First-principles data

According to PBEsol, η-Ti4Cu2O has an energy of formation of -0.9 eV/atom.

At the HSE06 level, La8P4SeS2 in C2/m shows a calculated band gap of 0.0 eV.

According to PBEsol, LuBiO4 in P2/c has a lowest optical phonon at the zone centre (negative if imaginary) of 39.33 cm⁻¹.

At the PBEsol+DMFT level, Ru3Co2Ni2 in R-3m shows a calculated band gap of 0.0 eV.

At the rev-vdW-DF2 level, an ultrathin sheet of TeP2O6F2 in P-3 (layer count 1) shows a cleavage energy of 0.2 J/m2.

According to PBEsol, Li2CuAs in Cmcm has a density of states within about 0.4 eV of the Fermi level of 0.081 states/eV per atom, a shear modulus (Hill average) of 30.46 GPa, a Young's modulus (Hill average) of 74.27 GPa, a Poisson's ratio (Hill average) of 0.219, a longitudinal speed of sound in a polycrystal of 4.562 km/s and a transverse speed of sound in a polycrystal of 2.736 km/s.

According to r2SCAN, Sr2PoS in P4/mmm has a mean electronic relative permittivity of 5.179, a long-wavelength refractive index (mean over directions) of 2.276 and a birefringence (extraordinary less ordinary index) of -0.037.

At the TM level, the (10-11) surface of AlB2-type CrB2 in P6/mmm (3.9 Å film) shows a work function of 5.2 eV. Measurements on CrB2 (P6/mmm) find a work function of 3.36 eV.